Simulation summary

Task: estimate the PET-OMat-S (machine-learned potential) result for α-NaAlO2.
Answer: mean atomic volume 9.8 Å³/atom

Task: estimate the LAK result for Sn2PbSi (Pmm2) (biaxial ε_∥ = +1.5%, (001) plane).
Answer: mean atomic volume 35.4 Å³/atom